When a Cd2SeTe(11-20) slab (P3m1) (11.0 Å film) is calculated with PBEsol, the calculated band gap is 1.31 eV.
We ran r²SCAN on Cd substituting for Mg (11-fold site) in Mg3Au (P63/mmc) (under -0.8% of biaxial strain in the (0001) plane, 1 in 24) and found that its density of states within about 0.4 eV of the Fermi level is 0.280 states/eV per atom.
We ran PBEsol on the (001) surface of MgGeO2 (Pnma) (15.1 Å film) and found that its electron affinity is 3.80 eV.
We ran PBE on antimony at the sulfur position (SbS) in B1 cadmium(II) sulfide (1 in 16) (remark: doubtful: the moment doesn't fit the electron count, so bands are partly filled on this k-mesh) and found that its calculated gap between filled and empty levels is 0.000 eV.